Q: What does LDA give for C3H12GaN [R3m] (at a pressure of 2 GPa) (remark: doubtful)?
A: The conduction-band effective mass is 1.64 mₑ.

Task: estimate the TASK result for HgWO4 [Cmcm].
Answer: conduction-band effective mass 0.50 mₑ

Q: What does LDA give for Ge2N2O [Imm2] (+1% biaxial strain in the (100) plane)?
A: The conduction-band effective mass is 0.36 mₑ.

Q: What does r²SCAN give for Cd3Mg3S2Se4 [P3m1] (-3% uniaxial strain along [11-20], other dimensions held)?
A: The conduction-band effective mass is 0.19 mₑ.

Task: estimate the r²SCAN result for Ag2InF5 [Cmcm] (ε_biax = -0.5% in the (010) plane).
Answer: conduction-band effective mass 0.51 mₑ

Task: estimate the TASK result for an isolated sheet of ordered W0.5Mo0.5O3.
Answer: conduction-band effective mass 0.58 mₑ

Q: What does GGA-PBEsol give for CsNa2PO4 [I-42m]?
A: The conduction-band effective mass is 0.44 mₑ.

Task: estimate the mBJ result for SnGe4SiN8 [Pm] (+3.6% shear strain between [100] and [010]).
Answer: conduction-band effective mass 0.32 mₑ